Computed values

We ran TASK on interstitial-type O defect near the interface of an orthorhombic Hf0.5Zr0.5O2(100) layer on non-crystalline SiO2 (0.2 Å into the orthorhombic Hf0.5Zr0.5O2 from interface 1, bonded to 1 Hf + 2 Zr at charge +1, bonded to 1 Hf + 2 Zr at charge -2) (remark: one site in one model; shallow levels aren't counted; the defect moves or rebonds away from this site) and found that its stable charge with the Fermi level at the VBM of orthorhombic Hf0.5Zr0.5O2 is 1 e and its stable charge with the Fermi level at the CBM of orthorhombic Hf0.5Zr0.5O2 is -2 e.